{"compound": "CaGeSiO5", "space_group": "C2/c", "system": "Sb on Ge's site, in the growth that favours it most", "method": "r2SCAN with HSE06 band edges", "formation energy (charge +1, Fermi level at VBM) [eV]": -2.75, "formation energy (charge 0, Fermi level at VBM) [eV]": 2.02, "formation energy (charge -1, Fermi level at VBM) [eV]": 6.28}
{"compound": "Ba6SrZr(BO3)6", "space_group": "R-3, No. 148", "system": "(02-21) surface, outermost layer 2 O, subsurface B, from the bulk band edges", "method": "DFT (r2SCAN)", "valence band maximum below the vacuum level [eV]": 5.8}